Calculated properties

1. Ir [Fm-3m, no. 225], random substitution of iridium by molybdenum, 5.8 per 100 lattice sites: GGA-PBEsol root-mean-square displacement of the atoms from their lattice sites 0.02 Å, largest principal strain against the perfect crystal at equal volume (in any cell, uncertain by up to 2 points) 0.1 %
2. w-AlN, Zn substituting for Al neighboring O substituting for N, charge +1, spin 1/2, about Cs symmetry, nucleus: Zn with 3 N at 1.92 to 2.13 Å and 1 O at 2.15 Å, part of the defect, 2.13 Å from the atom with the most spin: PBEsol on HSE06 geometries quadrupole coupling eQVzz/h of ⁶⁷Zn -38.1 MHz, net spin on the atom (in its Voronoi cell) 0.060 electrons
3. reduced-density amorphous InGaZnO$_{4}$ (ρ = 4.75 g cm⁻³), O atom (neighbours Ga at 1.77 Å (which has 4 O), Ga at 1.79 Å (4 O); 2.46 Å from the defect) at an O vacancy (charge 0; the missing O was bonded to 1 In, 2 Ga and 1 Zn; nearest metals Ga at 1.6 Å, In at 2.1 Å, Ga at 2.2 Å, Zn at 2.5 Å and Ga at 2.9 Å), 1 eV broadening, energy scale calibrated to ZnO's measured peak: r2SCAN with half a core hole (remark: such values missed their lab check; a learned potential made the glass) onset of the O K-edge absorption (where the cross-section reaches 0.25 Mb) 531.30 eV, centroid of the O K-edge absorption (over 528 to 548 eV) 538.81 eV, peak energy of the O K-edge absorption (1st of 3 peaks) 535.4 eV, peak energy of the O K-edge absorption (2nd of 3 peaks) 539.2 eV, peak energy of the O K-edge absorption (3rd of 3 peaks) 543.0 eV
4. pristine α-Al$_{2}$O$_{3}$(0001), reaction Al(OCH3)3* + 3 H* (on O) → Al vacancy holding 3 H + Al(OCH3)3(g) at a top Al atom (originally bonded to 3 O), 1.37 nm² cell: HSE06-D3(BJ)//r2SCAN+rVV10 (remark: not checked against measurements) desorption energy of the etch product 7.33 eV
5. Ga on Al's site near the interface of amorphous Al2O3 on amorphous In3GaZn2O8, 0.5 Å into the amorphous Al2O3 from interface 1, at a site bonded to 4 O: HISS (remark: one site in one model; shallow levels aren't counted) stable charge across the gap of amorphous In3GaZn2O8 0.00 e
6. •Ge≡Ge3 defect near the GeO$_{2}$/Ge(110) interface, 0.9 Å into the Ge from interface 1: HISS (remark: one site in one model; one charge is only metastable; the same calculation in HSE06 failed its lab check on Si and SiC) transition level above valence band of Ge (+1/0) -0.15 eV
7. TiSi [Pnma], Cu on Si's site, rich limits set by the pure elements or spontaneous vacancies, ignoring other compounds: r²SCAN (remark: not checked against measurements) solution energy (Ti-rich, Cu from bulk Cu) -0.33 eV, solution energy (Si-rich, Cu from bulk Cu) 1.28 eV
8. TiN [Fm-3m], open step along [11-2] on the Ti-ended (111) surface, unreconstructed, one layer high, from the vicinal (375) surface with terraces 7.4 Å wide, lowest-energy edge termination in PBEsol at midway chemical potentials, whose least coordinated atom is Ti with 3 neighbours, with 1 more N atom per period than the crystal and its terraces would have, for the Ti atom with 4 neighbours within 2.53 Å: GGA-PBEsol outward displacement from the bulk site (normal to the vicinal surface) -0.06 Å, mean change in its bond lengths from the bulk -2.3 %, centre of its occupied d states (relative to the Fermi level) -2.93 eV
9. (101) surface of α-cristobalite SiO$_{2}$ with a single-silanol density of 4.9 nm⁻², C atom (in C9H24N3O3Zr; bonded to H, N, C and O) of the adsorbed product of the step O-Zr(NEtMe)3* + O3 → O-Zr(NEtMe)2(NMeCHMe-OOOH)* (earlier: Zr(NEtMe)4 binds at O-H and loses NEtMe as HNEtMe), coverage 0.61 per nm²: PBEsol ΔSCF on r2SCAN+rVV10 geometries (remark: not checked against measurements; the product may have lower forms) core-level C 1s binding-energy shift (relative to C bonded to 2 H, N and C in gaseous Zr(NEtMe)4) 1.12 eV
10. bare tetragonal SrTiO3(001), SrO-ended, ordered monolayer of the thiol C12H26S (R-SH → RS* + H*, R = dodecyl, H* on a surface anion), 4.95 molecules per nm², 3 per cell: rev-vdW-DF2 (remark: this kind of calculation missed its lab check; such tilts were far too large; protons moved, so the layer isn't quite the equation's product) mean tilt of the tails from the surface normal 31 degrees
11. polar o-ZrO$_{2}$ co-doped with cation-site Sc (6.25%) and anion-site H (3.12%), stress-free, one quasi-random Zr30Sc2O62H2 cell, uniform polarization reversal with the polar and spacer layers swapping roles: r²SCAN (remark: not checked against measurements; another path to the same state is lower) switching barrier 90.1 meV per formula unit
12. monolayer MoS$_{2}$ capped with amorphous HfO$_{2}$, O atom (bonded to 2 Hf at 1.96 to 1.98 Å with an angle of 136°; 3.1 Å from the defect's centre; 2.1 Å into the amorphous HfO2 from the interface) at an O dangling bond (backed by three Hf) (charge -1; 2.0 Å into the amorphous HfO2 from the interface) in a stack: r2SCAN ΔSCF on HSE06+D3(BJ) geometries (remark: atoms' shifts narrowly missed their lab check; one small model of the interface) core-level O 1s binding-energy shift (relative to the mean line inside the amorphous HfO2 without the defect) -1.07 eV
13. SiH$_{3}$Cl* dissociation into SiH$_{3}$* and Cl* on the Si-terminated (112) surface of tetragonal WSi$_{2}$ with 6.4 preadsorbed Br atoms per nm², 1.24 nm² cell: harmonic transition-state theory on RPBE//rev-vdW-DF2 (remark: the layer has a lower arrangement that the search missed; the surface itself rearranges; the layer rearranges into a higher form than its reference, and a lower one may exist) log10 of the reaction probability per collision from the gas (300 °C, if the layer doesn't block it) -29.8
14. gaseous Nb(O)H(OiPr)2, name: hydridodiisopropoxooxoniobium: G0W0@ωB97X-D3(BJ)//ωB97X-D3(BJ) (remark: not checked against measurements) binding energy of occupied level 1 (counted from the highest, with levels of like energy grouped) 10.6 eV, binding energy of occupied level 2 (counted from the highest, with levels of like energy grouped) 10.6 eV, binding energy of occupied level 3 (counted from the highest, with levels of like energy grouped) 10.8 eV, binding energy of occupied level 4 (counted from the highest, with levels of like energy grouped) 11.2 eV, binding energy of occupied level 5 (counted from the highest, with levels of like energy grouped) 11.6 eV, binding energy of occupied level 6 (counted from the highest, with levels of like energy grouped) 12.0 eV
15. amorphous In-Ga-O with In:Ga = 1:1, O atom (bonded to 2 In and 1 Ga; 3.01 Å from the defect) at an O vacancy holding two H (charge +2; as one H on metal and a hydroxyl; the missing O was bonded to 2 In and 2 Ga; nearest metals Ga at 2.0 Å, In at 2.3 Å, Ga at 2.3 Å, In at 3.0 Å and In at 3.3 Å): r²SCAN (remark: such values missed their lab check; a learned potential made the glass) quadrupole coupling C_Q of ¹⁷O 4.94 MHz, field-gradient asymmetry η 0.62
16. HfSiO$_{4}$ in non-crystalline form, reaction Si-O + CH3OH → Si-OCH3 + H-O of one molecule with one Si-O bond, at one 1.62 Å bond picked as typical, with the attacked Si bonded to 4 O, and the leaving O to 2 Si at an angle of 133° to the bond: r2SCAN+rVV10 (remark: not checked against measurements; a learned potential made the glass; the search is unsure in glasses with a metal) energy of the molecule beside the bond before it reacts (relative to the free gas and the empty glass) 0.92 eV